Computed values

compound; case; theory; remark; result
SiGe (F-43m) with Se on 6.25% of the Ge sites (1.5×10²¹ cm⁻³); ordered alloy, periodic array of neutral dopants, at the undoped r2SCAN lattice, no spin-orbit coupling; TASK on r2SCAN geometries; not checked against measurements; computed forbidden energy gap of the dopant-free host 1.105 eV
baddeleyite-type hafnium(IV) oxide; titanium-nitrogen pair (Ti_Hf–N_O), charge 0, spin 1/2, on the O site with 3 Hf at a mean 2.08 Å, about C1 symmetry, nucleus: Ti with 6 O at 1.87 to 2.29 Å and 1 N at 1.95 Å, part of the defect, 1.95 Å from the atom with the most spin; HSE; "not checked against measurements; this charge is never the stable one"; "⁴⁷Ti quadrupolar coupling constant -29.1 MHz; nuclear quadrupole coupling asymmetry η 0.67"